Simulation summary

V3Mo7 [C2/m] / DFT (r2SCAN) / mean net atomic charge of V from Bader analysis 0.71 e / mean net atomic charge of Mo from Bader analysis -0.31 e
Ba2LaF6 [Immm] / DFT (r2SCAN) / mean net atomic charge of Ba from Bader analysis 1.59 e / mean net atomic charge of La from Bader analysis 2.22 e / mean net atomic charge of F from Bader analysis -0.86 e
Nb4Mn3Ru [Pmmm] / DFT (r2SCAN) / mean net atomic charge of Nb from Bader analysis 0.85 e / mean net atomic charge of Mn from Bader analysis -0.67 e / mean net atomic charge of Ru from Bader analysis -1.37 e
SO2Cl2 [Fdd2] / r2SCAN+rVV10 / mean net atomic charge of S from Bader analysis 2.93 e / mean net atomic charge of Cl from Bader analysis -0.17 e / mean net atomic charge of O from Bader analysis -1.29 e
Na4LiCoF8 [Cmmm] / r2SCAN+U / mean net atomic charge of Na from Bader analysis 0.90 e / mean net atomic charge of Li from Bader analysis 0.92 e / mean net atomic charge of Co from Bader analysis 1.97 e / mean net atomic charge of F from Bader analysis -0.81 e
Nb2MoCr [P4/mmm] / DFT (r2SCAN) / mean net atomic charge of Nb from Bader analysis 0.46 e / mean net atomic charge of Mo from Bader analysis -0.63 e / mean net atomic charge of Cr from Bader analysis -0.29 e
C15H15BrO3 [P21] / r2SCAN+rVV10 / mean net atomic charge of C from Bader analysis 0.19 e / mean net atomic charge of H from Bader analysis 0.06 e / mean net atomic charge of O from Bader analysis -1.19 e / mean net atomic charge of Br from Bader analysis -0.05 e
RbHgClF2 [P4/mmm] / DFT (r2SCAN) / mean net atomic charge of Rb from Bader analysis 0.90 e / mean net atomic charge of Hg from Bader analysis 1.21 e / mean net atomic charge of Cl from Bader analysis -0.62 e / mean net atomic charge of F from Bader analysis -0.74 e
CrPt9Ga2 [P4/mmm] / DFT (r2SCAN) / mean net atomic charge of Cr from Bader analysis 1.21 e / mean net atomic charge of Pt from Bader analysis -0.35 e / mean net atomic charge of Ga from Bader analysis 0.99 e
Fe3Rh3Si2 [R3m] / DFT (r2SCAN) / mean net atomic charge of Fe from Bader analysis 0.48 e / mean net atomic charge of Rh from Bader analysis -0.74 e / mean net atomic charge of Si from Bader analysis 0.39 e
AgCuO2 [C2/m] / DFT (r2SCAN) / mean net atomic charge of Ag from Bader analysis 0.70 e / mean net atomic charge of Cu from Bader analysis 1.25 e / mean net atomic charge of O from Bader analysis -0.97 e
SrNi2Fe(PO4)3 [Imma] / r2SCAN+U / mean net atomic charge of Sr from Bader analysis 1.72 e / mean net atomic charge of Ni from Bader analysis 1.41 e / mean net atomic charge of Fe from Bader analysis 2.04 e / mean net atomic charge of P from Bader analysis 3.87 e / mean net atomic charge of O from Bader analysis -1.52 e
Zr2Ni2In [P42/mnm] / DFT (r2SCAN) / mean net atomic charge of Zr from Bader analysis 1.49 e / mean net atomic charge of Ni from Bader analysis -1.25 e / mean net atomic charge of In from Bader analysis -0.48 e
C14H17NO2 [P2_1] / r2SCAN+rVV10 / mean net atomic charge of C from Bader analysis 0.18 e / mean net atomic charge of H from Bader analysis 0.07 e / mean net atomic charge of O from Bader analysis -1.22 e / mean net atomic charge of N from Bader analysis -1.27 e
Sr2PdPt3Al4 [P-4m2] / DFT (r2SCAN) / mean net atomic charge of Sr from Bader analysis 1.41 e / mean net atomic charge of Pd from Bader analysis -1.44 e / mean net atomic charge of Pt from Bader analysis -2.79 e / mean net atomic charge of Al from Bader analysis 1.75 e
AgMg3S4 [Pm-3m] / DFT (r2SCAN) / mean net atomic charge of Ag from Bader analysis 0.56 e / mean net atomic charge of Mg from Bader analysis 1.71 e / mean net atomic charge of S from Bader analysis -1.42 e
Pd5GaAl2 [Pbam] / DFT (r2SCAN) / mean net atomic charge of Pd from Bader analysis -0.84 e / mean net atomic charge of Ga from Bader analysis 0.61 e / mean net atomic charge of Al from Bader analysis 1.78 e
Ca3Zn3Al8 [Immm] / DFT (r2SCAN) / mean net atomic charge of Ca from Bader analysis 1.30 e / mean net atomic charge of Zn from Bader analysis -0.84 e / mean net atomic charge of Al from Bader analysis -0.17 e
Na6PdP2 [R-3m] / DFT (r2SCAN) / mean net atomic charge of Na from Bader analysis 0.78 e / mean net atomic charge of Pd from Bader analysis -0.92 e / mean net atomic charge of P from Bader analysis -1.87 e
YScO2(O2) [Cm] / DFT (r2SCAN) / mean net atomic charge of Y from Bader analysis 2.22 e / mean net atomic charge of Sc from Bader analysis 2.11 e / mean net atomic charge of O from Bader analysis -1.08 e
Sc4Pd2Cu3 [C2/m] / DFT (r2SCAN) / mean net atomic charge of Sc from Bader analysis 1.52 e / mean net atomic charge of Pd from Bader analysis -1.62 e / mean net atomic charge of Cu from Bader analysis -0.95 e
CaZn3F8 [Cm] / DFT (r2SCAN) / mean net atomic charge of Ca from Bader analysis 1.71 e / mean net atomic charge of Zn from Bader analysis 1.52 e / mean net atomic charge of F from Bader analysis -0.79 e
SrGeIrO5 [C2/c] / DFT (r2SCAN) / mean net atomic charge of Sr from Bader analysis 1.66 e / mean net atomic charge of Ge from Bader analysis 2.43 e / mean net atomic charge of Ir from Bader analysis 1.81 e / mean net atomic charge of O from Bader analysis -1.18 e
InSn(BF4)F2 [C2] / r2SCAN+rVV10 / mean net atomic charge of In from Bader analysis 0.91 e / mean net atomic charge of Sn from Bader analysis 1.60 e / mean net atomic charge of B from Bader analysis 2.52 e / mean net atomic charge of F from Bader analysis -0.84 e
LaPd2In2 [P2_1/m] / DFT (r2SCAN) / mean net atomic charge of La from Bader analysis 1.58 e / mean net atomic charge of Pd from Bader analysis -0.98 e / mean net atomic charge of In from Bader analysis 0.19 e
calcite-type FeBO3 / r2SCAN+U / mean net atomic charge of Fe from Bader analysis 2.01 e / mean net atomic charge of B from Bader analysis 2.42 e / mean net atomic charge of O from Bader analysis -1.48 e
Pb3Bi2Se6 [R-3m] / r2SCAN+rVV10 / mean net atomic charge of Pb from Bader analysis 0.94 e / mean net atomic charge of Bi from Bader analysis 1.11 e / mean net atomic charge of Se from Bader analysis -0.84 e
Ag2CdSnSeS3 [Cm] / r2SCAN+rVV10 / mean net atomic charge of Ag from Bader analysis 0.40 e / mean net atomic charge of Cd from Bader analysis 0.91 e / mean net atomic charge of Sn from Bader analysis 1.51 e / mean net atomic charge of Se from Bader analysis -0.70 e / mean net atomic charge of S from Bader analysis -0.84 e
ScV2O6 [Cm] / r2SCAN+U / mean net atomic charge of Sc from Bader analysis 2.18 e / mean net atomic charge of V from Bader analysis 2.25 e / mean net atomic charge of O from Bader analysis -1.11 e
VCrRhIr [Pmmm] / DFT (r2SCAN) / mean net atomic charge of V from Bader analysis 1.19 e / mean net atomic charge of Cr from Bader analysis 0.86 e / mean net atomic charge of Rh from Bader analysis -0.80 e / mean net atomic charge of Ir from Bader analysis -1.25 e
C2H4AgN3S2 [P2_1/c] / r2SCAN+rVV10 / mean net atomic charge of Ag from Bader analysis 0.42 e / mean net atomic charge of C from Bader analysis 0.83 e / mean net atomic charge of N from Bader analysis -1.33 e / mean net atomic charge of H from Bader analysis 0.48 e / mean net atomic charge of S from Bader analysis -0.01 e
InI2Br [P1] / r2SCAN+rVV10 / mean net atomic charge of In from Bader analysis 1.32 e / mean net atomic charge of I from Bader analysis -0.39 e / mean net atomic charge of Br from Bader analysis -0.54 e